Fr2AgBiCl6 in Fm-3m, neutral Cl vacancy, 30-atom cell, from the pure elements | r2SCAN | E_form 3.1 eV